Calculated properties

According to r2SCAN+SOC, p-type transport in tetragonal In2Te5 [No. 87] (remark: The undoped crystal's own electrons and holes change the coefficient by 10 μV/K or more up to 10¹⁸ per cm³ at 900 K, and the second set's often at heavier doping and lower temperature too. Those values hang on the gap, and on giving electrons and holes the same relaxation time. r2SCAN usually makes a gap too narrow. HSE06 gives these bands a gap of 1.45 eV) has a peak thermoelectric power factor per relaxation time at room temperature of 26 ×10¹⁰ W/(m K² s), a peak thermoelectric power factor per relaxation time at 600 K of 47 ×10¹⁰ W/(m K² s) and a peak thermoelectric power factor per relaxation time at 900 K of 55 ×10¹⁰ W/(m K² s).
At the r2SCAN level, CuMg2InS4 [I-42m] shows a ⟨ħω_LO⟩ of 43 meV.
At the HSE06 level, Ba2Al6O11 [Pnnm] shows an ε∞ of 2.94, a refractive index of 1.71, a birefringence of 0.019, a sub-bandgap reflectance of 0.069 and an electronic polarizability volume of 22.3 Å³ per formula unit.
According to HSE06+SOC, electrons in GaH2P3O10·2H2O [P2/c] has a Seebeck coefficient (1e+18 cm⁻³ doping, 900 K) of -549 μV/K, a Seebeck coefficient (1e+19 cm⁻³ doping, 900 K) of -352 μV/K and a Seebeck coefficient (1e+20 cm⁻³ doping, 900 K) of -168 μV/K.